InGaZnO4 (amorphous, low density, 5.24 g/cm³), O atom (bonded to 2 In and 1 Ga at 1.85 to 2.13 Å) (the higher in coupling of 2 such), non-defective cell, melt-quench realization 8
functional: LAK on r2SCAN geometries
remark: such values missed their lab check; a learned potential made the glass
quadrupole coupling C_Q of ¹⁷O: 4.41 MHz